DFT results

formula & symmetry & theory & shear modulus [GPa] & Young's modulus [GPa] \\
\hline
MoZn$_3$ & #221 & DFT (PBEsol) & 88 & 222 \\